DFT results

Crystal, Space group, Case, Method, Theoretical direct band gap [eV]
(100)-oriented GaInPSb surface, Pmm2, 10.5 Å film, sX-LDA, 0.757
CdPb2SeTe2, P3m1, -, HISS, 1.371